{"compound": "PbTe", "space_group": "Cmcm, no. 63", "method": "DFT-PBEsol", "computed band gap [eV]": 0.00, "experimental value": "PbTe (phase not stated): band gap 0.3 eV (298 K, from conductivity slope or optical absorption edge, not stated which)"}
{"compound": "SrMgS2O8", "space_group": "R-3, no. 148", "method": "DD-r2SCANH", "computed band gap [eV]": 10.58}
{"compound": "V3Cr5", "space_group": "Im-3m", "method": "hybrid DFT (HSE06)", "computed band gap [eV]": 0.00}
{"compound": "Mn2B", "space_group": "I4/mcm, no. 140", "system": "+3% strain along [100], no Poisson relaxation", "method": "WC", "computed band gap [eV]": 0.00, "experimental value": "unstrained Mn2B (phase not stated): band gap 0 eV (a metal, no gap)"}
{"compound": "CaCoPtSi2", "space_group": "I-4m2, no. 119", "method": "hybrid DFT (HSE06)", "computed band gap [eV]": 0.00}
{"compound": "SrZnSn", "space_group": "P-6m2, no. 187", "method": "HSE03", "computed band gap [eV]": 0.00}
{"compound": "GeV2C2Sn", "space_group": "I-4m2", "method": "HISS", "computed band gap [eV]": 0.00}
{"compound": "Mo2InGaO8", "space_group": "Imm2, no. 44", "system": "under 7.5 GPa", "method": "PBEsol+DMFT", "computed band gap [eV]": 0.00}